Calculated properties

Crystal  Space group  System  Functional  Remark  Electron affinity (EA) [eV]
Sb2SeTe2  -  neutral Te vacancy in a sheet, 35-atom cell  PBEsol  doubtful  4.25
CdZnSb4  F222  (110) surface, 4.6 Å film  PBE  -  3.85